DFT results

Q: What does SevenNet-l3i5 (machine-learned potential) give for CeCuO3 (space group R-3c)?
A: The atomic volume is 12 Å3/atom.

Task: estimate the HSE06 result for Ni₂TiSi₆ (space group P-3m1) (-3% biaxial strain in the (0001) plane, other dimensions held).
Answer: mean density of states in a window of roughly ±0.2 eV centred on EF 0.233 states/eV per atom

Q: What does LDA give for TaScN₂O (space group P4mm)?
A: The atomic volume is 13 Å3/atom.

Task: estimate the PBEsol result for coesite (silicon(IV) oxide) (-1.6% biaxial strain in the (010) plane).
Answer: elastic strain energy 4.599 meV per atom and direction-averaged in-plane stress σip (positive for tension) -3.590 GPa

Task: estimate the r2SCAN result for Zn8SeTe7 (space group Pmm2).
Answer: conduction-band effective mass 0.13 m_e

Q: What does r2SCAN give for PbSnAu₄K₄ (space group C2)?
A: The formation energy from the elements is -0.4 eV/atom.

Task: estimate the B3PW91 result for SnHf₂GeO₈ (space group I-4m2) (+2.25% shear strain between [110] and [001]).
Answer: computed band gap 5.2 eV

Q: What does LDA give for Ag₅Pd₄ (space group C2/m)?
A: The reflectivity at 589 nm is 60.75 %, the 589 nm refractive index is 2.423, the imaginary part of the refractive index at 589 nm is 3.602, the 193 nm refractive index is 1.038 and the imaginary part of the refractive index at 193 nm is 1.358.

Task: estimate the PET-OMAD-S (machine-learned potential) result for W₅NbTa₂ (space group Cmmm).
Answer: atomic volume 16 Å3/atom

Q: What does BLYP give for CaRhCoP2 (space group I-4m2) (-0.75% biaxial strain in the (100) plane)?
A: The computed band gap is 0.0 eV.

Task: estimate the WC result for CdZn5S6 (space group R3) (+1.5% uniaxial strain along [11-20]).
Answer: harmonic mean of the directional hole effective masses 0.443 m_e

Q: What does HSE06 give for SrAsP₂ (space group P-1)?
A: The ρ_calc is 3.962 g/cm3, the average nearest-neighbor distance is 2.434 Å, the cell parameter a is 4.641 Å, the length of lattice vector b is 6.824 Å, the unit-cell edge length c is 7.021 Å and the average distance from the Sr site to its 10 nearest neighbors is 3.330 Å.